DFT results

Br1 Dy1 S1 (R3̄m) / DFT (PBE) / density 4.86 g/cm^3 [observed: Br1 Dy1 S1 (FeOCl type, Pmmn): density = 5.24 g/cm³ (X-ray density)]
As1 Na1 Ni1 O4 (R3̄) / r2SCAN+rVV10 / density 3.98 g/cm^3 / atomization energy per atom 4.50 eV per atom